DFT results

Rh (#225), (111)[11-2] shear superimposed on a constant hydrostatic tensile stress of 2 GPa, other stress components relaxed, stress and strain relative to the hydrostatic state / r2SCAN meta-GGA / Rh–Rh distance for the most elongated Rh–Rh neighbor pair under 0% shear strain: 2.694 angstrom / Rh–Rh distance for the most elongated Rh–Rh neighbor pair under 1.4% shear strain: 2.711 angstrom / Rh–Rh distance for the most elongated Rh–Rh neighbor pair under 3.5% shear strain: 2.737 angstrom / Rh–Rh distance for the most elongated Rh–Rh neighbor pair under 7% shear strain: 2.785 angstrom / Rh–Rh distance for the most elongated Rh–Rh neighbor pair under 10.5% shear strain: 2.838 angstrom / Rh–Rh distance for the most elongated Rh–Rh neighbor pair under 12.2% shear strain: 2.867 angstrom